Computed values

[optB88-vdW on rev-vdW-DF2 geometries] bare Ta(110), ordered monolayer of the carboxylic acid C7H6O2 (R-COOH → RCOO* + ½ H2, R = phenyl), 4.35 molecules per nm², 2 per cell (remark: this kind of calculation missed its lab check; such changes were mostly too negative; noisy by about 0.05 eV; a carboxylate has bent over, and binds through its carbon too): Φ_coated − Φ_uncoated = -1.09 eV
[r²SCAN+rVV10] GaN(10-10) with Ga–F and N–H capping, one per top atom, after 1.0 N per nm² have each given way to 3 F, lateral cell area of 0.99 nm² (remark: a rebuilt layer, which a real surface needn't reach): valence band edge of the top half of the slab, referenced to the vacuum level = -8.02 eV, vacuum-referenced CBM projected on the upper half of the slab = -5.47 eV
[HSE06-D3(BJ)//r²SCAN+rVV10] 4H-SiC(000-1) surface with each topmost C atom terminated by one H atom, etch step (*Si)CH3 + H(g) → *Si• + CH4(g) (H• breaking the last C-Si back bond, from the C side; once the site has reacted with 2 H2), periodic slab with a lateral area of 0.98 nm² (remark: not checked against measurements; may include the relief of strain in an etched pit; on the hexagonally stacked one of this polytype's two terraces): energy of the separated products relative to the separated reactants = -2.50 eV, final-state energy relative to the separated reactants (products still adsorbed) = -2.69 eV, desorption energy of the gas-phase product = 0.20 eV
[rev-vdW-DF2 with HSE06 band edges] sphalerite (zinc(II) sulfide), substitutional Te on the S site (Te_S), μ_i = μ_i(pure element) for every species (remark: not checked against measurements): formation energy (E_F = E_g/2) = 1.44 eV, lowest-formation-energy charge state at midgap = 0.00 e
[r²SCAN+rVV10] hydroxylated monoclinic ZrO2(-111), with 4.5 bridging OH per nm², C atom (bonded to O and 2 C, and to O of the surface) of intact adsorbed acetone, coverage 0.75 per nm² (remark: a bond of the surface opens): r(C-O) = 1.37 Å, d_C-C = 1.52 Å, adsorbate–substrate bond distance d(C–O) = 1.48 Å, perpendicular height above the outermost heavy atom of the adsorbate-free substrate = 1.2 Å
[r²SCAN on HSE06 geometries] HfZrO₄ (HZO) in Pc, W–Si complex (W_Hf–Si_Hf), polar orthorhombic phase, Hf and Zr in alternate (001) planes, charge +1, spin 1/2, about C1 symmetry, nucleus: O with 1 W at 1.87 Å and 2 Zr at 2.09 to 2.16 Å, 1.87 Å from the atom with the most spin: electric quadrupole interaction constant eQV_zz/h of O-17 = 2.71 MHz, net spin within the atom's Voronoi cell = 0.013 electrons
[r²SCAN] ZnTe:In (F-43m, [In] = 1.1×10²¹ cm⁻³, 6.25% of the Zn sublattice), ordered neutral dopants, r2SCAN+rVV10 lattice parameters of the pristine host, spin-orbit coupling neglected (remark: not checked against measurements; its carriers are neither clearly free nor bound): host-core-aligned shift of the valence band maximum (VBM) with doping = 0.004 eV, valence-band-edge spectral weight after doping = 98 %, VBM weight on In = 0.7 %, valence band edge spin splitting (minority minus majority) = 0.020 eV
[HSE] bixbyite indium sesquioxide, Sn–N complex (Sn_In–N_O), most stable geometry for each charge state (remark: not checked against measurements): ΔE^f (q = 0, hydrostatic, ΔV/V_0 = -1.5%) = -6 meV, ΔE^f (q = 0, hydrostatic, ΔV/V_0 = +1.5%) = 5 meV, formation energy shift for q = 0 under -2% in-plane biaxial strain on (001), energetically preferred orientation = -4 meV, formation energy shift for q = 0 under +2% in-plane biaxial strain on (001), energetically preferred orientation = 8 meV, strain-induced shift in formation energy for the lowest-energy defect orientation, uniaxial stress along [110], -1% strain, q = 0 = -6 meV, strain-induced shift in formation energy for the lowest-energy defect orientation, uniaxial stress along [110], +1% strain, q = 0 = -6 meV
[r²SCAN+rVV10//rev-vdW-DF2] Pt(111) with adsorbed CHCHCH (remark: the same calculation in rev-vdW-DF2 missed its lab check): formation energy w.r.t. CH₄(g) + H₂(g) = 2.91 eV
[PW6B95-D3(BJ)//ωB97X-D3(BJ)] the reactant complex of the gas-phase ligand exchange Hf(N(CH3)2)4 + Al(CH3)3 → Hf(N(CH3)2)3(CH3) + Al(N(CH3)2)(CH3)2, singlet (remark: not checked against measurements): ΔH_298 with respect to the isolated reactants = -131.6 kJ mol⁻¹
[ωB97M-V/SMD//B3LYP-D4] the first transition state in the aqueous oxidation of the Ge-Si bond of GeH(SiH3)(OH)-SiH3 (a cluster model of SiGe) by H2O2 with HCl, 3 further explicit waters, etchant at 1 mol/L, its parts already together, multistep oxidation; at this point: Si-O forms and 2 H transfers: WBI of the Ge–Si bond to the leaving group = 0.92, intrinsic atomic orbital (IAO) charge on the Ge center = 0.38 e, q_IAO(leaving Si) = 0.59 e
[DD-RSH-CAM] 1T-hafnium disulphide, substitutional Si on the S site (Si_S) (remark: this charge state isn't settled): minimum Si–S interatomic distance in charge state +4 = 2.14 Å, magnitude of the Si displacement from its lattice site for defect charge +4 = 1.98 Å, minimum Si–S interatomic distance in charge state +3 = 2.18 Å, magnitude of the Si displacement from its lattice site for defect charge +3 = 1.95 Å, minimum Si–S interatomic distance in charge state +2 = 2.23 Å, magnitude of the Si displacement from its lattice site for defect charge +2 = 1.63 Å
[RPBE] hexagonal TiSi₂ (titanium disilicide) in P6₂22, C40 structure, uniaxial tension along [2-1-10], all other stress components relaxed (remark: not checked against measurements): nominal tensile strain at the stress maximum = 15 %
[transition-state theory on r²SCAN+rVV10] (110)-oriented silicon in which every top surface atom carries one H atom, etch step H2O2(g) → H2O (near the surface, with no covalent bond to it) + O (on the site's own Si and its neighbour Si), with the surface's Si-Si parted (the first reaction of H2O2 near the Si-Si back bond of (*Si)(*SiH)2SiF), periodic slab with a lateral area of 1.25 nm² (remark: this method missed its lab check on barriers; a structure isn't fully relaxed; another bond may react more easily): base-10 logarithm of the reaction rate in s⁻¹ per unoccupied site, starting from the gaseous reactant at 1 Torr and 25 °C = -3.0, base-10 logarithm of the reaction rate in s⁻¹ per unoccupied site, starting from the gaseous reactant at 1 Torr and 250 °C = -0.7, base-10 logarithm of the reaction rate in s⁻¹ per unoccupied site, starting from the gaseous reactant at 1 Torr and 600 °C = 0.7, log10 of the rate constant in s⁻¹ for reaction from the adsorbed state at 25 °C = 2.7, log10 of the rate constant in s⁻¹ for reaction from the adsorbed state at 250 °C = 6.7, log10 of the rate constant in s⁻¹ for reaction from the adsorbed state at 600 °C = 8.9
[r²SCAN] interstitial H in amorphous In-Si-Zn-O with an In:Si:Zn atomic ratio of 3:1:2, charge state q = -1, H with one Zn neighbor at 1.62 Å, In neighbors at 1.98 and 2.37 Å and the closest O 2.50 Å away (remark: a learned potential made the glass; this method's wavenumbers just missed their lab check): highest-frequency H vibrational mode (harmonic) = 1529 cm^-1, Bader charge of H = -0.47 e
[r²SCAN] an O vacancy with added S near the interface of amorphous HfO2 on amorphous SiO2, 1.2 Å into the amorphous HfO2 from interface 1 (remark: one site in one model; a nearby site is lower; a lower state of another sort isn't counted; a lower structure may be missing; the passivant doesn't stay bonded at the defect; includes a wider rearrangement of the stack; an unsure charge correction; not checked against measurements): E_b(S) at E_F = E_V of a-HfO₂ (vs. free S atom, E_b > 0 means bound) = 7.22 eV
[LC-ωPBE-D3(BJ)/SMD//B3LYP-D4 with no outer waters and a literature proton hydration energy] [VF₅(OH)]⁻/[VF₅(OH)]²⁻ redox couple in water (remark: the same calculation in ωB97M-V/SMD missed its lab check; the method's mean absolute error on like measurements is 0.44 V): standard potential E° vs. SHE = 1.60 V
[r²SCAN] interstitial O in amorphous In-Ga-Zn oxide (In:Ga:Zn = 4:1:1), mean over sites, Fermi level at the conduction band minimum, against ½O2 (remark: a learned potential made the glass; not checked against measurements, and a related check on crystals missed): E_f (q = -2) = -0.61 eV
[GGA-PBEsol] aminated monoclinic HfO₂(001) covered with bridging NH₂ (3.8 per nm²) and bridging OH (3.8 per nm²), band of the N-H stretch of NH bonded to three Hf (one mode per cell) at the reacting site after the step N-H* + HfCl4 → N-HfCl3* + HCl, lateral cell size 1.1 nm² (remark: not checked against measurements; the product may have lower forms): infrared band strength per cell for out-of-plane polarisation = 0.1 km/mol
[optB88-vdW//rev-vdW-DF2] reaction ScCp3(g) + SiH3CH3(g) → ScSi(s) + 43/14 CpH(g) + 9/14 CH4(g) (remark: this method missed its lab check, putting depositions too far uphill): electronic energy of reaction = 1.78 eV, Δ_rG at 200 °C, p_i = 1 bar for every gas = 0.61 eV, Δ_rG at 300 °C, p_i = 1 bar for every gas = 0.35 eV, Δ_rG at 400 °C, p_i = 1 bar for every gas = 0.11 eV
[LAK on r²SCAN geometries] Zn₂SnO₄ (P₄₁₂₂) with Ti at 3.1×10²¹ cm⁻³ on 25% of Sn sites, neutral dopants on a regular lattice, r2SCAN cell of the dopant-free crystal, SOC off (remark: not checked against measurements): host-core-aligned shift of the valence band maximum (VBM) with doping = 0.006 eV, valence-band-edge spectral weight after doping = 96 %, VBM weight on Ti = 0.3 %, E_C(doped) − E_C(undoped) with the host cores aligned = 0.323 eV, unfolded weight at the conduction band edge E_c = 91 %, Ti contribution to the conduction band minimum = 1.3 %
[optB88-vdW//rev-vdW-DF2] H* on EtCp-precovered Mo(110) (2.3 EtCp/nm²), simulation cell of 1.75 nm² in the surface plane (remark: the same calculation in rev-vdW-DF2 missed its lab check on clean surfaces): formation energy referenced to gas-phase H₂ = -0.67 eV
[r²SCAN ΔSCF on r²SCAN+rVV10 geometries] (2×1)-reconstructed Ge(100) surface with one Ge–OH and one Ge–H per dimer, all Ge–OH on the same side of the row, N atom (in C4H13N2Si; bonded to 2 C and Si; accepting an H bond from O) of the adsorbed product of the step O-H* + SiH(NMe2)3 → O-SiH(NMe2)2* + HNMe2, adsorbate coverage of 0.78 per nm² (remark: its lab check passed, but had no case like this; the product may have lower forms): N 1s binding energy (referenced to the vacuum level of the adsorbate-free surface, calibrated to one measured line) = 403.48 eV
[rev-vdW-DF2] surface AlH(CH₃)₂ splitting into AlH(CH₃) and CH₃, all adsorbed, on Al/Ni-terminated NiAl(110) precovered with 3.7 C5H5 (Cp) per nm², simulation cell of 1.64 nm² in the surface plane (remark: this method missed its lab check on clean surfaces' barriers; the barrier may be far too high, as the path may not begin at the reactant's lowest pose; the clean surface's cell may differ in width): E_TS(covered) − E_TS(clean), both relative to the gas phase = 0.64 eV